Within rev-vdW-DF2//r²SCAN+rVV10, the reaction [CH3S]* + Ru(tmm)(CO)3 → [CH3S]Ru(tmm)(CO)2* + CO (Ru(tmm)(CO)3 = tricarbonyl(trimethylenemethane)ruthenium) at a full inhibitor layer of methanethiol (bound by MeSH → CH3S* + ½ H2; 6.2 per nm²) on pristine TiN(100) (1.78 nm² supercell) (remark: not checked against measurements; an unconfirmed saddle) is found to have a TS energy relative to separated reactants of 1.57 eV and an activation barrier relative to the adsorbed state of 1.95 eV.
The reaction Hf(NMe2)4 → HfC8H24N4(H)* (in which the surface's O-H bond parts, with what it took from the surface in brackets; Hf(NMe2)4 = tetrakis(dimethylamido)hafnium) at a full inhibitor layer of trichloro(propyl)silane (bound by Si(nPr)Cl3 + H* → SiC3H7Cl2* + HCl; 2.5 per nm²), less one molecule per cell, on a-HfO2 (6.7 OH/nm²) (1.19 nm² supercell) was studied in ωB97M-V//r²SCAN+rVV10 (remark: not checked against measurements; one patch of a glass that a learned potential made), where its TS energy relative to separated reactants equals -0.87 eV, its activation barrier relative to the adsorbed state equals 0.25 eV and its shift of the transition-state energy by the inhibitor, inhibited less uninhibited surface, each at its best site equals 1.77 eV.
The reaction [C2H5O]* + MoOCl4 → Cl* + [C2H5O]MoOCl3 at a full inhibitor layer of ethanol (bound by EtOH + OH* → C2H5O* + H2O; 3.4 per nm²), less one molecule per cell, on a-SiO2 (4.1 OH/nm²) (1.45 nm² supercell) was studied in optB88-vdW//r²SCAN+rVV10 (remark: not checked against measurements; one patch of a glass that a learned potential made; the slab has a lower form), where its TS energy relative to separated reactants equals 0.29 eV, its activation barrier relative to the adsorbed state equals 1.37 eV, its reaction energy from the separated reactants to the adsorbed products equals -0.54 eV and its reaction energy between isolated reactants and isolated products equals 0.15 eV.
The reaction [C11H19O2]* + HfCp(NMe2)3 → NMe2* + [C11H19O2]Hf(C5H5)(NMe2)2 (HfCp(NMe2)3 = (cyclopentadienyl)tris(dimethylamido)hafnium) at a full inhibitor layer of 2,2,6,6-tetramethyl-3,5-heptanedione (enol) (bound by Hthd + NH2* → C11H19O2* + NH3; 1.7 per nm²) on NH2/NH-terminated amorphous Si3N4 (4.3 NH2/nm², 4.3 NH/nm²) (1.16 nm² supercell) was studied in optB88-vdW//r²SCAN+rVV10 (remark: not checked against measurements; from a constrained structure, not a true saddle; its edge-sharing tetrahedra may be unusually reactive; one patch of a glass that a learned potential made; the slab has a lower form), where its TS energy relative to separated reactants equals 6.69 eV and its activation barrier relative to the adsorbed state equals 7.71 eV.
Within RPBE//r²SCAN+rVV10, the reaction MoCl5 → MoCl4* + Cl* on W (110), bare (1.13 nm² supercell) (remark: r2SCAN+rVV10 missed its lab check on barriers) is found to have a TS energy relative to separated reactants of -4.07 eV.
The reaction O-H* + MoCp2H2 → O-MoH2(C5H5)* + CpH (MoCp2H2 = bis(cyclopentadienyl)dihydridomolybdenum) at a full inhibitor layer of aniline (bound by aniline + OH* → C6H6N* + H2O; 4.5 per nm²) on a-Al2O3 (7.2 OH/nm²) (1.11 nm² supercell) was studied in optB88-vdW//r²SCAN+rVV10 (remark: not checked against measurements; from a constrained structure, not a true saddle; one patch of a glass that a learned potential made; the slab has a lower form), where its TS energy relative to separated reactants equals 7.26 eV, its activation barrier relative to the adsorbed state equals 7.91 eV and its shift of the transition-state energy by the inhibitor, inhibited less uninhibited surface, each at its best site equals 6.94 eV.
Within r²SCAN+rVV10, the reaction Ru(dmbd)(CO)3 → Ru(dmbd)(CO)2* + CO* (Ru(dmbd)(CO)3 = tricarbonyl(2,3-dimethylbutadiene)ruthenium) at a full inhibitor layer of butanethiol (bound by BuSH → C4H9S* + ½ H2; 5.7 per nm²) on Ru (0001), bare (1.57 nm² supercell) (remark: not checked against measurements; other bonds change too; the inhibitors move aside, over an unknown barrier; the top may be a constrained point on the way into the layer) is found to have a TS energy relative to separated reactants of 3.16 eV.
The reaction [C4H9S]* + AlCl3 → Cl* + [C4H9S]AlCl2 at a full inhibitor layer of butanethiol (bound by BuSH → C4H9S* + ½ H2; 6.1 per nm²) on Cu (111), bare (1.48 nm² supercell) was studied in r²SCAN+rVV10 (remark: not checked against measurements), where its TS energy relative to separated reactants equals 1.62 eV, its activation barrier relative to the adsorbed state equals 2.03 eV, its reaction energy from the separated reactants to the adsorbed products equals 1.48 eV and its reaction energy between isolated reactants and isolated products equals 1.16 eV.
The reaction SiH3(NiPr2) → SiH2(NiPr2)* + H* (SiH3(NiPr2) = (diisopropylamino)silane) at a full inhibitor layer of aniline (bound by aniline → C6H6N* + ½ H2; 2.6 per nm²) on Mo (110), bare (1.54 nm² supercell) was studied in rev-vdW-DF2//r²SCAN+rVV10 (remark: not checked against measurements), where its TS energy relative to separated reactants equals 0.81 eV and its activation barrier relative to the adsorbed state equals 1.34 eV.
Within r²SCAN+rVV10, the reaction Si-O + HCl → Si-Cl + H-O of one molecule with one Si-O bond in amorphous organosilicate dielectric (SiCOH) averaging 0.33 methyl groups per silicon atom (simulated as Si30C10O55H30) (one representative site, d(Si–O) = 1.63 Å, ∠Si–O–Si = 144°, attacked Si bound to 3 O + 1 C, leaving O to 2 Si) (remark: barely checked against measurements; the glass is a bond-switching model; probably about 0.2 eV too low, to judge by coupled cluster on molecules; the highest of 2 saddles) is found to have a saddle-point energy (isolated molecule + pristine glass taken as zero) of 1.66 eV and an activation barrier ΔE‡ referenced to the molecule's most stable precursor state at the bond of 1.37 eV.
The reaction MoCl5 → MoCl4* + Cl* at a full inhibitor layer of aniline (bound by aniline + OH* → C6H6N* + H2O; 2.7 per nm²), less one molecule per cell, on amorphous MoO3 with 4.1 OH per nm² (a model of molybdenum's native oxide) (1.46 nm² cell) was studied in optB88-vdW//r²SCAN+rVV10 (remark: not checked against measurements; a structure isn't fully relaxed; from a constrained structure, not a true saddle; one patch of a glass that a learned potential made), where its TS energy relative to separated reactants equals -0.81 eV, its activation barrier relative to the adsorbed state equals 1.09 eV and its shift of the transition-state energy by the inhibitor, inhibited less uninhibited surface, each at its best site equals 0.07 eV.
Within HSE06-D3(BJ)//r²SCAN+rVV10, the reaction [C6H5N]H* + HfCl4 → [C6H5N]HfCl3* + HCl at a full inhibitor layer of aniline (bound by aniline + OH* → C6H6N* + H2O; 2.3 per nm²) on m-ZrO2(-111) hydroxylated with 4.5 bridging OH nm⁻² (1.33 nm² supercell) (remark: not checked against measurements; a higher saddle may lie on the way; from a constrained structure, not a true saddle; the true top may be higher) is found to have a TS energy relative to separated reactants of -0.78 eV and an activation barrier relative to the adsorbed state of 1.15 eV.
Within r²SCAN+rVV10, the reaction [C5H6N]* + Ru(tmm)(CO)3 → [C5H6N]Ru(tmm)(CO)2* + CO (Ru(tmm)(CO)3 = tricarbonyl(trimethylenemethane)ruthenium) at a full inhibitor layer of pyridine (bound by pyridine + H* → C5H6N*; 1.4 per nm²), less one molecule per cell, on a-TiO2 (4.1 OH/nm²) (1.46 nm² supercell) (remark: not checked against measurements; an unconfirmed saddle; one patch of a glass that a learned potential made) is found to have a TS energy relative to separated reactants of 1.43 eV and an activation barrier relative to the adsorbed state of 2.12 eV.